Calculated properties

According to BEEF-vdW on rev-vdW-DF2 geometries, an ordered monolayer of the alkyne C6H10 (R-C≡CH → RCC* + ½ H2, R = butyl) on clean Cu(100) single-crystal surface (Γ = 4.51 molecules nm⁻², 2/cell) (remark: not checked against measurements) has a reaction energy per molecule (from the uncoated surface and the gas, negative if favourable) of -0.76 eV and a work function of the uncoated surface of 4.73 eV.

At the r2SCAN+rVV10 on rev-vdW-DF2 geometries level, an ordered monolayer of the thiol C10H5F17S (R-SH → RS* + ½ H2, R = 1H,1H,2H,2H-perfluorodecyl) on clean Mo(110) single-crystal surface (Γ = 3.58 molecules nm⁻², 1/cell) (remark: not checked against measurements) shows a reaction energy per molecule (from the uncoated surface and the gas, negative if favourable) of -3.38 eV and a work function of the uncoated surface of 4.76 eV.

According to optB88-vdW on rev-vdW-DF2 geometries, an ordered monolayer of the alcohol C18H38O (R-OH → RO* + ½ H2, R = octadecyl) on clean Ru(0001) single-crystal surface (Γ = 3.97 molecules nm⁻², 1/cell) (remark: not checked against measurements) has a reaction energy per molecule (from the uncoated surface and the gas, negative if favourable) of -2.91 eV.

According to BEEF-vdW on rev-vdW-DF2 geometries, an ordered monolayer of the thiol C12H23F3S (R-SH → RS* + ½ H2, R = 12,12,12-trifluorododecyl) on clean W(110) single-crystal surface (Γ = 3.54 molecules nm⁻², 1/cell) (remark: not checked against measurements) has a reaction energy per molecule (from the uncoated surface and the gas, negative if favourable) of -2.99 eV and a work function of the uncoated surface of 5.06 eV.

At the r2SCAN+rVV10 on rev-vdW-DF2 geometries level, an ordered monolayer of the alcohol C8H18O (R-OH → RO* + H*, R = octyl, H* on a surface anion) on bare α-Al2O3(0001) (2.56 molecules per nm², 1 per cell) (remark: not checked against measurements) shows a reaction energy per molecule (from the uncoated surface and the gas, negative if favourable) of -2.36 eV.

At the rev-vdW-DF2 level, an ordered monolayer of the phosphonic acid C18H39O3P (R-PO(OH)2 → RPO3H* + H*, R = octadecyl, H* on a surface anion) on bare monoclinic HfO2(-111) (2.29 molecules per nm², 1 per cell) (remark: not checked against measurements; protons moved, so the layer isn't quite the equation's product) shows a reaction energy per molecule (from the uncoated surface and the gas, negative if favourable) of -4.94 eV and a reaction energy per area (from the uncoated surface and the gas, negative if favourable) of -11.3 eV/nm².

At the BEEF-vdW on rev-vdW-DF2 geometries level, an ordered monolayer of the carboxylic acid C13H26O2 (R-COOH → RCOO* + H*, R = dodecyl, H* on a surface anion) on unmodified WO3(001) in the monoclinic phase (Γ = 3.69 molecules nm⁻², 2/cell) (remark: not checked against measurements; protons moved, so the layer isn't quite the equation's product) shows a reaction energy per molecule (from the uncoated surface and the gas, negative if favourable) of -1.65 eV.